First-principles data

[DD-PBE0] an interstitial O2 molecule in amorphous In-Ga oxide (In:Ga = 2:1), at a site beside a void where it rests at charge 0 as a triplet O2 molecule, with O bonded to no metal, and O bonded to In at 2.62 Å (remark: a learned potential made the glass; not checked against measurements, and a related check on crystals missed; one site in one model): effective correlation energy U_eff = -0.12 eV